{"compound": "Al3As2InP2", "space_group": "#35", "method": "r²SCAN", "highest zone-centre vibration of the computed cell [cm⁻¹]": 407.8}
{"compound": "YCu3P", "space_group": "P4mm", "method": "r²SCAN", "formation energy [eV/atom]": -0.57}
{"compound": "irarsite (AsIrS)", "space_group": "#198", "method": "DD-r2SCANH", "calculated smallest direct gap [eV]": 2.815}
{"compound": "AlNb3Ru4", "space_group": "#65", "method": "PBEsol", "elastic Debye temperature [K]": 360.4}
{"compound": "Mg3STe2", "space_group": "#44", "method": "HSE06", "mean electron effective mass [m_e]": 0.22}
{"compound": "K3Ag3P2", "space_group": "R-3m", "method": "vdW-DF3-opt2", "formation energy [eV/atom]": -0.35}
{"compound": "NiAs-type STi", "system": "+4.5% shear strain between [11-20] and [1-100]", "method": "r²SCAN", "mean distance to the nearest neighbour [Å]": 2.463, "shortest distance from S to its first shell of neighbours [Å]": 2.463, "longest distance from S to its first shell of neighbours [Å]": 2.489}
{"compound": "CsCuF6Fr2", "space_group": "#225", "system": "on the lattice of Fr2CsAgF6", "method": "r²SCAN", "remark": "without LO-TO splitting", "highest zone-center phonon frequency [cm-1]": 462}
{"compound": "AlCHf2In", "space_group": "#123", "method": "PBEsol", "formation energy [eV/atom]": -0.31}
{"compound": "Cu2Rb2SSe", "space_group": "#38", "method": "r²SCAN", "static dielectric constant": 7.1}
{"compound": "InMg3Ni2Rh2", "space_group": "#69", "system": "-1.5% biaxial strain in the (100) plane", "method": "HSE03", "density of states within about 0.2 eV of the Fermi level [states/eV per atom]": 0.189, "energy relative to the unstrained cell [meV/atom]": 4.273, "mean in-plane stress, positive in tension [GPa]": -3.019}
{"compound": "Bi2Br3IP2Te4", "space_group": "#8", "method": "r2SCAN+D3(BJ)", "mean distance from I to its 3 nearest neighbours [Å]": 3.233, "mean distance from Br to its 3 nearest neighbours [Å]": 3.071}
{"compound": "WRu2Ir", "space_group": "P4/mmm", "method": "PBEsol", "resistivity times mean free path, ρλ (mean over directions) [10⁻¹⁶ Ω m²]": 7.498, "resistivity times mean free path, ρλ (in the basal plane) [10⁻¹⁶ Ω m²]": 7.470, "resistivity times mean free path, ρλ (along c) [10⁻¹⁶ Ω m²]": 7.555, "Poisson's ratio (Hill average)": 0.261, "longitudinal speed of sound in a polycrystal [km/s]": 6.055, "transverse speed of sound in a polycrystal [km/s]": 3.443}
{"compound": "AlIr4Si2SnSr4", "space_group": "#107", "method": "HSE06", "calculated band gap [eV]": 0.00}
{"compound": "W2AlC", "space_group": "P63/mmc", "method": "HSE12s", "volume [Å³/atom]": 13.1}
{"compound": "BaF4Sn", "space_group": "#123", "method": "SevenNet-l3i5 (machine-learned potential)", "lowest optical phonon at the zone centre (negative if imaginary) [cm⁻¹]": -135.4}